DFT results

HSE06-D3(BJ)//r2SCAN+rVV10 run on Si(100)-(2×1), with one H on each dimer atom, reaction Si-H* + Co(iPr-amd)2 → Si-Co(iPr-amd)* + HiPr-amd (ligand exchange on a hydrogen-ended surface; iPr-amd = N,N'-diisopropylacetamidinato), 1.18 nm² cell (remark: not checked against measurements) finished: Ea,overall incl. desorption (largest energy increase from any state to a later one) = 1.62 eV
ωB97M-V//r2SCAN+rVV10 run on InF3(01-12), ligand transfer F* + HI → I* + HF, which hands I to a top In atom (originally bonded to 6 F), 1.17 nm² cell (remark: r2SCAN+rVV10 missed its lab check on barriers; a more strongly bound state lies off this path) finished: Ea,overall (largest rise from any state to a later one, incl. desorption) = 0.44 eV
r2SCAN+rVV10 run on clean monoclinic WO3(001) surface, etch step *W + *OH + HBr(g) → *W-Br + H2O(g) (HBr turning OH into H2O; once the site has reacted with 1 HBr), 1.08 nm² supercell (remark: not checked against measurements; a better way to the gas may need less; a higher saddle may lie on the way; no saddle was found) finished: Ea,overall (largest rise from any state to a later one, incl. desorption) = 1.22 eV
r2SCAN+rVV10 run on fluorinated wurtzite ZnO(10-10), with 11.9 F per nm², ligand transfer F* + BCl3 → Cl* + BFCl2, which hands Cl to a top Zn atom (originally bonded to 4 F and 1 O), 1.34 nm² cell (remark: this method missed its lab check on barriers; a higher saddle may lie on the way; a more strongly bound state lies off this path; no saddle was found; the surface is metastable, as it has a lower form) finished: Ea,overall (largest rise from any state to a later one, incl. desorption) = 0.43 eV